DFT results

With r²SCAN+D3(BJ), we obtain for a two-dimensional (2D) nanosheet of kermesite (Sb₂OS₂) (2 layers thick) a hole eff. mass (directional harmonic avg.) of 1.787 m₀. Calculations on CsRbInBiI₆ (space group R3, no. 146) with PBEsol yield a hole eff. mass (directional harmonic avg.) of 0.084 m₀, a Voigt–Reuss–Hill shear modulus of 4.34 GPa, a Young's modulus E in the Hill approximation of 11.69 GPa, an elastic modulus C11 of 21.07 GPa, an elastic modulus C12 of 12.32 GPa and an elastic modulus C13 of 10.95 GPa.